| crystal | symmetry | theory | result |
|---|---|---|---|
| rhombohedral Y₈GaP₃Te₄ | #166 | r²SCAN+rVV10 | elastic constant (C11) 134 GPa; elastic constant (C12) 36.0 GPa; elastic constant (C13) 49.7 GPa; elastic constant (C33) 121 GPa; elastic constant (C44) 60.6 GPa; elastic constant (C14) -20.0 GPa |
| monoclinic K₂Si₂O₅ | #9 | r2SCAN | elastic constant (C11) 50.5 GPa; elastic constant (C12) 25.8 GPa; elastic constant (C13) 17.2 GPa; elastic constant (C22) 101 GPa; elastic constant (C23) 26.7 GPa; elastic constant (C33) 108 GPa |
| orthorhombic intermetallic LaNi₄Sn | #65 | r2SCAN | elastic constant (C11) 191 GPa; elastic constant (C12) 93.2 GPa; elastic constant (C13) 101 GPa; elastic constant (C22) 204 GPa; elastic constant (C23) 91.8 GPa; elastic constant (C33) 225 GPa |
| triclinic strontium iron nitride Sr₂FeN₂ | #2 | r2SCAN | elastic constant (C44) 29.5 GPa; elastic constant (C55) 32.2 GPa; elastic constant (C66) 31.9 GPa; elastic constant (C14) -6.9 GPa; elastic constant (C15) 0.5 GPa; elastic constant (C16) 1.5 GPa |
| VSb2 | I4/mcm | r2SCAN | elastic constant (C11) 168 GPa; elastic constant (C12) 22.7 GPa; elastic constant (C13) 48.3 GPa; elastic constant (C33) 88.4 GPa; elastic constant (C44) 20.0 GPa; elastic constant (C66) 62.4 GPa |
| rhombohedral calcium nickel silicide CaNi₂Si | #166 | r2SCAN | elastic constant (C11) 221 GPa; elastic constant (C12) 84.0 GPa; elastic constant (C13) 32.2 GPa; elastic constant (C33) 128 GPa; elastic constant (C44) 19.1 GPa; elastic constant (C14) 2.3 GPa |
| monoclinic intermetallic La₃Au₄In₂ | #12 | r2SCAN | elastic constant (C44) 22.4 GPa; elastic constant (C55) 30.3 GPa; elastic constant (C66) 24.6 GPa; elastic constant (C15) -13.9 GPa; elastic constant (C25) -14.4 GPa; elastic constant (C35) -10.4 GPa |
| C22H32N4O4 | P-1 | r²SCAN+rVV10 | elastic constant (C24) 10.1 GPa; elastic constant (C25) -1.8 GPa; elastic constant (C26) -4.8 GPa; elastic constant (C34) 1.0 GPa; elastic constant (C35) -0.6 GPa; elastic constant (C36) -1.6 GPa |
| orthorhombic Hf₃Rh₂PdGaAl₂ | #38 | r2SCAN | elastic constant (C44) 74.1 GPa; elastic constant (C55) 93.3 GPa; elastic constant (C66) 91.9 GPa |
| monoclinic C₂H₃KN₄O₄ | #14 | r²SCAN+rVV10 | elastic constant (C44) 14.8 GPa; elastic constant (C55) 13.3 GPa; elastic constant (C66) 13.0 GPa; elastic constant (C15) 2.6 GPa; elastic constant (C25) -1.6 GPa; elastic constant (C35) 0.2 GPa |
| monoclinic Ac₂(CN₂)S₂ | #12 | r2SCAN | elastic constant (C11) 149 GPa; elastic constant (C12) 50.9 GPa; elastic constant (C13) 61.7 GPa; elastic constant (C22) 98.6 GPa; elastic constant (C23) 50.4 GPa; elastic constant (C33) 80.1 GPa |
| monoclinic intermetallic Y₂Pt₂Al | #15 | r2SCAN | elastic constant (C11) 195 GPa; elastic constant (C12) 88.2 GPa; elastic constant (C13) 83.9 GPa; elastic constant (C22) 161 GPa; elastic constant (C23) 93.7 GPa; elastic constant (C33) 155 GPa |